With DFT (r2SCAN), we obtain for KSn2Ta3O10 (space group P4/mmm) an electrons' least distance to the next band, among the states near their edge of 0.00 eV, a holes' least distance to the next band, among the states near their edge of 0.36 eV, a distance from the electrons' edge to the other spin's of 0.00 eV and a distance from the holes' edge to the other spin's of 0.00 eV.
With Boltzmann equation in r²SCAN, we obtain for tetragonal Lu2Ge2O7 (temperature: 300) a mean width of the phonons, as a share of their frequency, in r2SCAN at 300 K of 1.9 % and a share of the lattice thermal conductivity that is tunnelling between modes at 300 K by the Boltzmann equation in r2SCAN of 10 %.
Calculations on orthorhombic K1 Li1 Se3 (space group Cmc21) with DFT-PBE yield a calculated least direct gap of 0.88 eV.
With DFT-PBEsol, we obtain for Hf3InC (space group Pm-3m) a volume of 17.8 Å³/atom.
With DFT (r2SCAN), we obtain for orthorhombic B1 Ba1 Be1 P2 (space group Pmc21) a width of the clear window above the lowest plasmon of 0.23 eV, a width of the hyperbolic range of photon energy of 0.00 eV, a chroma C* of 10, a lightness L* of 50, a redness a* of -2 and a yellowness b* of -10.
Calculations on monoclinic F5 H4 N1 O1 (space group C2) with DFT (r2SCAN) yield a density of 1.72 g/cm³, an energy above competing phases of -10 meV/atom and a cohesive energy of 3.26 eV/atom.
With r²SCAN+rVV10, we obtain for trigonal Ag1 Se2 Sm1 (space group P3m1) a volume of 26.9 Å³/atom.
Calculations on cubic F6 K1 Mg1 Rh1 (space group F-43m) with rev-vdW-DF2 yield a magnetic moment of 0.00 μB/atom.
Calculations on monoclinic Mg2 N3 Ta1 (space group C2/m) with DFT (r2SCAN) yield a calculated Kane energy of the transition across the least direct gap of 0.00 eV.
Calculations on Th2PON (space group Amm2) with hybrid DFT (HSE06) yield a calculated least direct gap of 1.55 eV, a density of 8.71 g/cm³ and an energy above competing phases of 64 meV/atom.
Calculations on tetragonal C1 Cs1 F2 N2 Y1 (space group P4/nmm) with DFT (r2SCAN) yield a volume of 19.8 Å³/atom.
With DFT (r2SCAN), we obtain for hexagonal Hg1 K6 Se4 (space group P63mc) an electronic permittivity of 3.86.